First-principles data

Calculations on TaGe2 in I4/mmm (+1% uniaxial strain along [100]) with DFT-PBEsol yield a mean density of states in a window of roughly ±0.2 eV centred on EF of 0.271 states/eV per atom, a ⟨vF⟩ of 7.923 10⁵ m/s, an elastic strain energy of 1.042 meV per atom and an applied uniaxial stress (σ > 0 for tension) of 2.065 GPa. With DFT-PBEsol, we obtain for Al₅CuNiPt₂ in P3m1 (at 1.5 gigapascals) a mean density of states in a window of roughly ±0.2 eV centred on EF of 0.494 states/eV per atom. Calculations on Nb₄ZrC₂N₃ in R3m (-1.6% (0001) biaxial strain) with DFT-PBEsol yield a mean density of states in a window of roughly ±0.2 eV centred on EF of 0.380 states/eV per atom, an elastic strain energy of 8.913 meV per atom and a direction-averaged in-plane stress σip (positive for tension) of -8.110 GPa. Calculations on Al₆NiCo₂ in P-3m1 with DFT-PBEsol yield a mean density of states in a window of roughly ±0.2 eV centred on EF of 0.601 states/eV per atom. Calculations on AgPt in P-6m2 (+2.25% [0001] uniaxial strain) with AM05 yield a mean density of states in a window of roughly ±0.2 eV centred on EF of 0.388 states/eV per atom, a ⟨vF⟩ of 8.847 10⁵ m/s, an elastic strain energy of 5.391 meV per atom and an applied uniaxial stress (σ > 0 for tension) of 5.309 GPa. With DFT-PBEsol, we obtain for SnAlCoMn in F-43m a mean density of states in a window of roughly ±0.2 eV centred on EF of 0.633 states/eV per atom, a ⟨vF⟩ of 2.851 10⁵ m/s, a DOS spin polarization near EF of -49.19 % and a largest atomic spin magnetic moment of 3.219 μ_B. With DFT-PBE, we obtain for Heusler LiAg2Sn in Fm-3m a mean density of states in a window of roughly ±0.2 eV centred on EF of 0.228 states/eV per atom and a ⟨vF⟩ of 12.16 10⁵ m/s. Calculations on CrFeCo2N4 in Cm with SCAN yield a mean density of states in a window of roughly ±0.2 eV centred on EF of 0.679 states/eV per atom.